According to CHGNet 0.3.0+D3(BJ) (machine-learned potential), orthorhombic tantala (space group Cmmm) (started as P2/m) has an energy relative to the Cmmm structure of 0.00 meV/atom.